First-principles data

[r²SCAN] Sr2HfSnO6 (space group P4/mmm): density = 6.916 g/cm³, mean distance to the nearest neighbour = 2.205 Å, lattice constant a = 4.095 Å, lattice constant c = 8.140 Å, mean distance from the Sn site to its 6 nearest neighbours = 2.040 Å
[r²SCAN] SnC (space group P3m1): density = 6.753 g/cm³, mean distance to the nearest neighbour = 2.185 Å, lattice constant a = 3.568 Å, lattice constant c = 14.58 Å, shortest distance from Sn to another atom = 2.184 Å
[r²SCAN] NbWC2 (space group Pmmm, no. 47), P = 3 GPa: density = 10.51 g/cm³, mean distance to the nearest neighbour = 2.138 Å, mean distance from the C site to its 12 nearest neighbours = 2.717 Å
[PBE] Ag2Hg3Cl4Br (space group R3m, no. 160): density = 4.918 g/cm³, mean distance to the nearest neighbour = 2.686 Å, lattice constant a = 4.229 Å, lattice constant c = 67.97 Å, mean distance from the Hg site to its 4 nearest neighbours = 3.163 Å
[PBE] YGa2BN4 (space group Pm): density = 5.345 g/cm³, mean distance to the nearest neighbour = 1.816 Å, lattice constant a = 4.935 Å, lattice constant b = 3.198 Å, lattice constant c = 5.810 Å, β of the conventional cell = 90.11 °
[PBEsol] Cu2MnHfS4 (space group I-42m, no. 121) (remark: not the ground state): density = 5.232 g/cm³, mean distance to the nearest neighbour = 2.305 Å, lattice constant a = 5.405 Å, lattice constant c = 10.62 Å, mean distance from the Hf site to its 4 nearest neighbours = 2.399 Å
[PBE] rock-salt InN (space group Fm-3m): density = 8.259 g/cm³, mean distance to the nearest neighbour = 2.348 Å, lattice constant a = 4.697 Å, shortest distance from In to another atom = 2.348 Å [measured: InN (hexagonal, P63mc): density = 6.88 g/cm³ (298 K)]
[PBEsol] Cs4ZnCl6 (space group Im-3m, no. 229), -1.5% strain applied along the [001] axis: density = 3.070 g/cm³, mean distance to the nearest neighbour = 2.818 Å, shortest distance from Cs to its first shell of neighbours = 3.374 Å, longest distance from Cs to its first shell of neighbours = 3.407 Å, mean transverse strain = 0.456 %